formula  space group  system  method  adsorption energy of CO in the random phase approximation [eV]
C$_{2}$TaTi$_{3}$  R-3m, #166  (0001) slab  RPA, on RPBE's structures  -2.57